Calculations on rhombohedral CSi7 [R3] with PBE yield a formation energy of 0.27 eV per atom.